Computed values

## Cu4YZn2 (I4/mmm)
LDA results
formation energy: -0.3 eV per atom

## Au3Te4V (P-43m)
PET-MAD-S 1.6 (machine-learned potential) results
formation energy: -0.2 eV per atom

## Li4SSe (P4/mmm)
PBEsol results
formation energy: -1.3 eV per atom

## Cu2Ge4TiV (P4mm)
r²SCAN results
formation energy: -0.2 eV per atom

## LaSc4 (I4/m)
r²SCAN results
formation energy: 0.1 eV per atom

## Ca2SCl2 (R-3m)
rev-vdW-DF2 results
formation energy: -2.5 eV per atom

## CoNiPt2 (P2/m)
HSE06 results
formation energy: -0.4 eV per atom

## Sc4NS3 (Cmmm)
TM results
formation energy: -2.0 eV per atom